{"compound": "MgTiIrGa", "space_group": "F-43m", "method": "r²SCAN", "hole eff. mass (directional harmonic avg.) [m0]": 0.678}
{"compound": "Zn2STe", "space_group": "P3m1", "system": "+1% uniaxial strain along [11-20]", "method": "r²SCAN", "E(ε) − E(0) [meV per atom]": 0.566, "axial stress under uniaxial loading (tensile positive) [GPa]": 0.751}
{"compound": "GaAlCu2Se4", "space_group": "I-4", "method": "r²SCAN", "lowest zone-center optical phonon frequency (negative if imaginary) [1/cm]": 65.10}
{"compound": "Al2Ga2N3As", "space_group": "Pmm2", "method": "LDA+SOC", "computed band gap [eV]": 0.00}
{"compound": "CdBeSeTe", "space_group": "Cc", "method": "TM", "E_mix (ref. Be2SeTe and Cd2SeTe, both I-42d) [meV per atom]": 14.86}
{"compound": "Hg2ZnCdSTe3", "space_group": "Amm2", "system": "-2.4% biaxial strain in the (001) plane, other dimensions held", "method": "r²SCAN", "remark": "without LO-TO splitting", "maximum zone-center phonon frequency (no LO-TO splitting) [1/cm]": 252}
{"compound": "Sn2Al4Ca3", "space_group": "P-62m", "method": "r²SCAN+rVV10", "average volume per atom [Å³ per atom]": 23.7}
{"compound": "Ir2CaBaGe6", "space_group": "Amm2", "system": "at 3 GPa", "method": "r²SCAN", "remark": "without LO-TO splitting", "maximum zone-center phonon frequency (no LO-TO splitting) [1/cm]": 258}